Sr2Ir3Cu (space group R-3m) by DFT-PBEsol (remark: without LO-TO splitting) => highest optical phonon frequency at Γ 202 cm⁻¹
Ti4Fe (space group I4/m), +1.6% biaxial strain in the (001) plane by HSEsol (remark: without LO-TO splitting) => highest optical phonon frequency at Γ 303 cm⁻¹
tetragonal LuCo2Ge2 (space group #139), uniaxial [001] strain of -3% by MACE-MPA-0 (machine-learned potential) (remark: without LO-TO splitting) => highest optical phonon frequency at Γ 279 cm⁻¹
orthorhombic Mg3V2O8 (magnesium orthovanadate) (space group #64), under biaxial strain of +1.5% in the (100) plane by DFT-PBEsol (remark: without LO-TO splitting) => highest optical phonon frequency at Γ 905 cm⁻¹
alpha-tantalum hemicarbide, under biaxial strain of -0.8% in the (11-20) plane by DFT-PBEsol (remark: without LO-TO splitting) => highest optical phonon frequency at Γ 685 cm⁻¹
Cd2HgZnTe4 (space group P3m1), +6.75% shear strain between [0001] and [11-20] by HISS (remark: without LO-TO splitting) => highest optical phonon frequency at Γ 182 cm⁻¹
monoclinic Ba3Zn2P4 (space group #12) by DFT-r2SCAN (remark: without LO-TO splitting) => highest optical phonon frequency at Γ 414 cm⁻¹
orthorhombic Cr5Cu (space group #65) by DFT-PBEsol (remark: without LO-TO splitting) => highest optical phonon frequency at Γ 349 cm⁻¹
tetragonal In4NP2As (space group #115) by GFN1-xTB (tight binding) (remark: without LO-TO splitting) => highest optical phonon frequency at Γ 387 cm⁻¹
monoclinic ordered FrTlI1.5Br0.5 (space group #6), uniaxial [001] strain of -2% by DFT-r2SCAN (remark: without LO-TO splitting) => highest optical phonon frequency at Γ 72 cm⁻¹
tetragonal MnGaSi (space group #139), biaxially strained by +2% in the (001) plane, cell otherwise fixed by DFT-r2SCAN (remark: without LO-TO splitting) => highest optical phonon frequency at Γ 464 cm⁻¹
orthorhombic TaWRu (space group #38) by SevenNet-0 (machine-learned potential) (remark: without LO-TO splitting) => highest optical phonon frequency at Γ 190 cm⁻¹
cubic Nb6IrAl (space group #200) by DFT-PBEsol (remark: without LO-TO splitting) => highest optical phonon frequency at Γ 306 cm⁻¹
monoclinic ordered CuGa0.5Al0.5SSe (space group #5) by DFT-PBEsol (remark: without LO-TO splitting) => highest optical phonon frequency at Γ 412 cm⁻¹
Sr4MgSe5 (space group R-3m) by DFT-PBEsol (remark: without LO-TO splitting) => highest optical phonon frequency at Γ 256 cm⁻¹
tetragonal ordered Mg0.5Cd0.5PbSb2 (space group #82) by SevenNet-l3i5 (machine-learned potential) (remark: without LO-TO splitting) => highest optical phonon frequency at Γ 223 cm⁻¹